DFT results

tantalum [Im-3m, No. 229], freestanding NW (wire axis ∥ [100], D = 1.52 nm), periodic cell of 33 atoms, current parallel to the wire, at 300 K by RPBE on rescaled r2SCAN geometries (remark: not checked against measurements; a slightly lower magnetic state may exist) => ballistic conductance (Fermi level shifted by -0.2 eV) 25.7 G₀, ballistic conductance (Fermi level shifted by -0.1 eV) 25.6 G₀, ballistic conductance (Fermi level shifted by +0.1 eV) 26.1 G₀, ballistic conductance (Fermi level shifted by +0.2 eV) 24.2 G₀
Rh [Fm-3m], V on Rh's site at the top of the slip by 1/6[11-2] on (111) by r2SCAN meta-GGA => Bader charge of V (on the site nearest the fault plane) 1.29 e, distance from V to its nearest atom (on the site nearest the fault plane) 2.597 Å, Bader charge of V (far from the fault) 1.30 e, distance from V to its nearest atom (far from the fault) 2.65 Å, relaxation volume (far from the fault) -1.0 Å³
Ca-doped anatase TiO2 with 1 Ca substituting for Ti and 1 oxygen vacancy per 8 formula units, energetically most favorable arrangement found, stress-free monoclinic cell (Cm) by HSE06 on r2SCAN+rVV10 geometries (remark: not checked against measurements; the anatase cell is probably only metastable) => calculated band gap 3.93 eV
p(2×2) asymmetric-dimer structure of clean Si0.5Ge0.5(100), reaction SiH3Me → SiH2Me* + H* (SiH3Me = methylsilane), 1.22 nm² supercell by rev-vdW-DF2//r2SCAN+rVV10 (remark: not checked against measurements; one random arrangement of the alloy) => reaction energy (from the separated reactants to the adsorbed products) -1.61 eV
BN [F-43m], Ge on N's site at the coherent twin boundary on (111), a rotation twin, charge -1 by HSE06 on r2SCAN geometries (remark: not checked against measurements) => segregation energy (on the site nearest the fault plane, negative if bound, from the side of the polar fault on which the guest's energy is lower) -0.147 eV
an O dangling bond (backed by one Hf) with added H near the interface of amorphous HfO2 on monolayer WSe2, 1.3 Å into the amorphous HfO2 from interface 1 by HSE06+D3(BJ) (remark: one site in one model; shallow levels aren't counted; a lower structure may be missing) => stable charge across the gap of monolayer WSe2 0.00 e
the first transition state in the aqueous cleavage of the B-O bond of B(OH)2-OSi(OH)3 (a cluster model of borosilicate glass) by water (helped by HF), 3 further explicit waters, etchant at 1 mol/L, associative path; at this point: B-O forms by ωB97M-V/SMD//B3LYP-D4 => B-O Wiberg bond order (bond to the leaving group) 0.87, intrinsic atomic orbital charge on the central B 0.92 e, intrinsic atomic orbital charge on the leaving O -0.88 e, B-O Wiberg bond order (forming bond) 0.30
otherwise H-covered Si(110), band of the rock of SiH2 bonded to Cl and Si (mixed with the motion of the slab's own bonds; Si-Cl stretch of Cl bonded to Si; one mode per cell) at the reacting site after the step SiH2Cl2(g) → SiH2Cl* + Cl* (at two bonded surface atoms (bare Si and bare Si)), 1.3 nm² cell by r2SCAN+rVV10 (remark: not checked against measurements; this method's intensities are noisy on Si and Ge, and weak ones by twofold or more; the product may have lower forms) => infrared intensity (per cell, field normal to the surface) 0.2 km/mol
AlN(0001) with 0.75 ML NH2 + 0.25 ML NH3 on the surface Al atoms, reaction N-H* + MoO2(acac)2 → N-MoO2(acac)* + Hacac (MoO2(acac)2 = bis(acetylacetonato)dioxomolybdenum), 1.00 nm² supercell by ωB97M-V//r2SCAN+rVV10 (remark: not checked against measurements; other bonds change too; the polar slab has an unscreened field) => reaction energy (from the separated reactants to the separated products) 0.02 eV
copper [Fm-3m, No. 225], pair of substitutional silicon (replacing copper) and interstitial oxygen atoms, periodic simulation cell of 108 sites by RPBE on rescaled r2SCAN geometries (remark: not checked against measurements) => binding energy (of the most stable configuration found, positive if they attract) 0.758 eV
gas-phase reaction WOF4 → WF4 + O by PBE0-D3(BJ) => W-O distance to the leaving ligand in the reactant 1.666 Å, total Wiberg-Mayer bond order to the leaving ligand 1.96, relaxed force constant of the bond that breaks 1038 N/m, Bader charge on the leaving ligand in the reactant -0.80 e, electronic dissociation energy to unrelaxed fragments 759 kJ/mol
low-density a-InGaZnO4 (ρ = 4.75 g/cm³), O atom (bonded to 2 In and 1 Zn at 1.89 to 2.11 Å), melt-quench model no. 5, without defects by LAK on r2SCAN geometries (remark: such values missed their lab check; a learned potential made the glass) => quadrupole coupling C_Q of ¹⁷O 4.92 MHz
bulk crystalline NiCl2 [R-3m], etch reaction NiCl2(s) + 2 PMe3(g) → NiCl2(PMe3)2(g) by ωB97M-V//r2SCAN+rVV10 (remark: only r2SCAN+rVV10 has a lab check's verdict; another spin state is close in energy) => overall reaction energy per atom removed -0.29 eV
initially bare NiSi(010), in the setting Pnma, whose b is the shortest axis, after adsorbing 7.1 H per nm², 1.13 nm² cell by rev-vdW-DF2//r2SCAN+rVV10 (remark: a rebuilt layer, which a real surface needn't reach; the starting surface has a lower form) => work function 5.04 eV, change in work function from the unmodified surface 0.17 eV
perovskite NdAlO3, stress-free, space group R-3c, pseudocubic axes a ≤ b ≤ c, single domain at 0 K and fixed strain by DFT-LDA (remark: functionals give different space groups) => lowest principal static permittivity 19.2, middle principal static permittivity 19.2, highest principal static permittivity 29.6
N_O in an amorphous-SiO2 stack between TiN(001) electrodes carrying 1.7×10¹⁴ additional O per cm², 1.9 Å from the outermost electrode layer at interface 1, site with 2 Si + 1 Ti nearest neighbours, areal density 8.6×10¹³ cm⁻² by DFT (PBEsol) (remark: one site in one model; not checked against measurements) => formation energy at the electrode's Fermi level (against N2 molecules and O2 molecules) 2.84 eV